VCuNi (P-6m2)
functional: DFT-r2SCAN
lowest optical phonon at the zone centre (negative if imaginary): -170.2 cm⁻¹